a free-standing (101) slab of polar orthorhombic (Pca21) ZrO2 with 8 cation layers (P ∥ c, OH⁻(ads) on the P+ face and H⁺(ads) on the P− face, 1 of each per 37 Å² cell) was studied in r²SCAN+rVV10 (remark: not checked against measurements), where its percent change in the distance between cation planes 7 and 8 with respect to the bulk (counting from the positively polarized surface) equals -10.4 %.
Within r²SCAN+rVV10, an unsupported MgO(210) film (NaCl structure, Fm-3m, 16 cation layers) ((2×1) surface cell of 39 Å², 2 HF adsorbed per side) (remark: not checked against measurements) is found to have a percentage change from bulk in the separation of cation layers 7 and 8 (labelled from the surface inwards, mean of upper and lower faces) of -0.5 % and a percentage change from bulk in the separation of cation layers 8 and 9 (labelled from the surface inwards, mean of upper and lower faces) of 0.5 %.